Calculated properties

Within r2SCAN molecular dynamics, the recoil ejection of HfF5 from the surface of clean amorphous HfO2 after replacing O with 2 F at 5.0 nm⁻² (HfF5 incl. shared ligands, outward surface-normal recoil of 13.05 eV (one trajectory), 1 Hf-F, 4 F-Hf surface bonds, Hf 1.87 Å below the top atom, 1.19 nm² cell, 0 K) (remark: a learned potential made the glass) is found to have an atomic-sphere magnetic moment of the HfF5 group at t = 158.9 fs of 0.00 μ_B, an atomic-sphere magnetic moment of the HfF5 group at t = 187.05 fs of 0.00 μ_B and an atomic-sphere magnetic moment of the HfF5 group at t = 214.05 fs of 0.00 μ_B.